Calculated properties

Al₂TiN₃ (Cmmm, #65), cell parameters taken from Sc₂TiN₃ by r²SCAN+SOC => calculated bandgap energy 0.00 eV
PdSn₃ (Pmmn, #59), biaxially strained by -0.5% in the (001) plane by PBEsol => calculated bandgap energy 0.00 eV